Formula; Space group; Case; Method; Remark; Result
CeRu2Si2; I4/mmm, no. 139; (103)-oriented surface, top layer Ru, then Si; r²SCAN; -; outer atoms move out from slab middle (Ru) -0.16 Å
vacancy-ordered double perovskite Rb2TeI6; P4/mnc, no. 128; (112)-oriented surface, top layer half a plane of I, then half a plane of I and I; r2SCAN+rVV10; -; outer atoms move out from slab middle (I) -0.14 Å
chalcopyrite InGaP2; I-42d; Mn on Ga's site; r2SCAN with HSE06 band edges; further charges may be stable; "transition level above valence band (0/-1) 0.68 eV; transition level below conduction band (0/-1) 1.29 eV"
ZnSnP14; Pnma, no. 62; C on the P site, Wyckoff 8d, x = 0.02, y = 0.58, z = 0.85; r2SCAN with HSE06 band edges; -; emission width at 300 K (electron capture at charge 0) 0.31 eV
alpha-B2O3; P3121; (01-11) surface, ending in BO2 over O, from the bulk band edges; HSE; -; electron affinity 1.1 eV
Rb2Na3ReO6; C2/m, no. 12; missing O atom, Wyck. 4i, x/a = 0.3, y/b = 0, z/c = 0.67; r2SCAN with HSE06 band edges; further charges may be stable; "zero phonon line (hole capture at charge +1) 2.19 eV; relaxation energy (hole capture at charge +1) 0.77 eV; mean phonon energy (hole capture at charge +1) 81 meV; lower bound on the Huang Rhys factor (hole capture at charge +1) 9.5; classical barrier to nonradiative capture (hole capture at charge +1) 0.66 eV; emission peak if radiative (hole capture at charge +1) 1.42 eV"
LaRh2Ge2; I4/mmm; (101) surface, ending in Rh over Ge; r²SCAN; -; work function 4.8 eV
C6H8CoO4; C2/c, no. 15; neutral missing H atom, 8f (0.23, 0.2, 0.28), under hydrogen-rich growth conditions; r2SCAN+rVV10; -; defect formation energy 2.1 eV
pyrite-type SiN2; -; O on the N site; DD-RSH-CAM; -; "transition level above valence band (+1/0) 2.09 eV; transition level below conduction band (+1/0) 5.21 eV; transition level above valence band (0/-1) 2.78 eV; transition level below conduction band (0/-1) 4.52 eV"
h-BN; P63/mmc; Sb on B's site; DD-RSH-CAM; -; emission width at 300 K (electron capture at charge +1) 0.67 eV
Dy2ZnS4; Pnma, no. 62; missing Dy atom, Wyck. 4c, x/a = 0.23, y/b = 0.25, z/c = 0.49; r2SCAN with HSE06 band edges; 4f levels left out; "transition level above valence band (+1/-2) 1.15 eV; transition level below conduction band (+1/-2) 2.18 eV; transition level above valence band (-2/-3) 1.38 eV; transition level below conduction band (-2/-3) 1.94 eV"
RbC2N7O6; P-1; (010) surface, ending in O over O and N, from the bulk band edges; HSE; -; electron affinity 4.1 eV
ilmenite-type MgSnO3; R-3; (10-14) surface, ending in half a plane of O over 2 O and MgSn; r²SCAN; -; outer atoms move out from slab middle (O) -0.02 Å
Ba2InSbSe5; Cmc21, no. 36; Tm on the Sb site, growth conditions most conducive to defect formation; r2SCAN+rVV10 with HSE06 band edges; By its imaginary polar vibration the perfect crystal would distort at 0 K, and these numbers are for the undistorted form; "formation energy with Fermi level at valence band top (charge +2) 0.65 eV; formation energy with Fermi level at valence band top (charge 0) -0.04 eV"
YCoGe; Pnma, no. 62; (001)-oriented surface, top layer Y, then Ge; r²SCAN; -; work function 2.7 eV
BiInTeS2; P21/m, no. 11; Mg on the In site; DD-RSH-CAM; further charges may be stable; "transition level above valence band (+1/-1) 0.36 eV; transition level below conduction band (+1/-1) 1.28 eV"